{"compound": "InSbSeTe2", "space_group": "R-3m, rhombohedral", "method": "r²SCAN+D3(BJ)", "computed E_g [eV]": 0.4}
{"compound": "Ba3O9Sc4", "space_group": "R-3m, rhombohedral", "method": "LDA", "computed E_g [eV]": 3.3}
{"compound": "Ba7Sr4Ca", "space_group": "P-3m1", "method": "LDA", "computed E_g [eV]": 0.0}
{"compound": "ZrRhCuIn", "system": "(110) film, about 9 Å thick", "method": "LDA", "computed E_g [eV]": 0.0}